Computed values

| Formula | Symmetry | Method | Remark | Energy of mixing from CsLi3S2 and CsAu3S2 in the P-3m1 structure [meV/atom] |
|---|---|---|---|---|
| monoclinic CsLiAu2S2 | No. 12 | DFT-PBE | doubtful: the cell and its end members may not have kept one structure | -80.75 |